formula & symmetry & system & method & KE(defect F)/KE(mode) & squared amplitude of the normalized mass-weighted eigenvector on a Si atom 1.65 Å from the defect F & KE(defect C)/KE(mode) & vibration angle of the defect's F atom from a ⟨110⟩ direction [degrees] \\
\hline
diamond cubic Si & Fd-3m & interstitial C next to interstitial F, charge 0, Cs symmetry, local vibrational mode: the 3rd highest of 3, mainly a stretch of Si-F & r²SCAN & 0.61 & 0.35 & 0.03 & 11 \\